Calculated properties

DD-r2SCAN gives Ba on Hf's site next to W on Hf's site in monoclinic HfO2 in P21/c (in its lowest form at each charge) (remark: not checked against measurements) a relaxation volume of the defect with charge 0 of 16.6 Å3, a biaxial strain coefficient of the formation energy, (001) plane, tensile strain positive, charge state q = 0 of -255 meV/% and a dE_f/dε (uniaxial stress ∥ [100], tensile ε > 0, q = 0) of -123 meV/%. r2SCAN predicts that fluorine on the oxygen site adjacent to magnesium on the aluminum site in theta-Al2O3 (ground-state configuration in each charge state) (remark: not checked against measurements) has a ΔV_rel (q = -2, EF = EV) of 10.3 Å3, a charge-state -2 relaxation volume, Fermi level pinned to the conduction band edge of -4.1 Å3, a gradient of formation energy against tensile biaxial strain, (001) plane, charge -2, p-type limit (EF at VBM) of -130 meV/% and a dE_f/dε (uniaxial stress ∥ [100], tensile ε > 0, q = -2, EF = E_VBM) of -24 meV/%. DD-r2SCAN predicts that beryllium on the silicon site adjacent to fluorine on the carbon site in 4H-SiC in P63mc (ground-state configuration in each charge state) (remark: not checked against measurements) has a ΔV_rel (q = +1, EF = EV) of 1.4 Å3, a charge-state +1 relaxation volume, Fermi level pinned to the conduction band edge of 1.9 Å3, a gradient of formation energy against tensile biaxial strain, (001) plane, charge +1, p-type limit (EF at VBM) of -57 meV/%, a lowest slope of formation energy vs. tensile strain among defect orientations, uniaxial stress along [100], charge +1, Fermi level at the valence band maximum of -38 meV/% and an upper limit over orientations of the formation energy vs. tensile strain slope, uniaxial stress along [100], charge +1, Fermi energy at the valence band edge of 8 meV/%. PBEsol gives a carbon interstitial defect in cubic Y2O3 in Ia-3 (at the energy minimum of the migration path) (remark: a rival form or path lies close; not checked against measurements) a ΔV_rel (q = -2, EF = EV) of 11.7 Å3 and a charge-state -2 relaxation volume, Fermi level pinned to the conduction band edge of 3.5 Å3.